Simulation summary

With r²SCAN+rVV10, we obtain for a single Rh adatom at a B-type step on Rh(111) (remark: the slab's magnetism may be an artefact) a step attachment energy at the ascending step edge, relative to the terrace (negative if bound to the step) of -0.982 eV.

Calculations on a single Ru adatom at a B step (with a triangular microfacet), with Zn in every third site of its edge, of Ru(0001) with RPBE (remark: functionals disagree on its spin; the added element's arrangement is assumed) yield a step attachment energy at the ascending step edge, relative to the terrace (negative if bound to the step) of -0.404 eV.

With RPBE, we obtain for a single Ir adatom at an Ru-substituted B-type step of Ir(111), with every second edge atom replaced by Ru (remark: the added element's arrangement is assumed) a step attachment energy at the ascending step edge, relative to the terrace (negative if bound to the step) of -0.895 eV.

With r²SCAN+rVV10, we obtain for a single Ag adatom at a close-packed step of Cu(100) a step attachment energy at the ascending step edge, relative to the terrace (negative if bound to the step) of -0.407 eV.

With PBEsol, we obtain for a single Ir adatom at a close-packed step of Mo(110) a step attachment energy at the ascending step edge, relative to the terrace (negative if bound to the step) of -0.419 eV.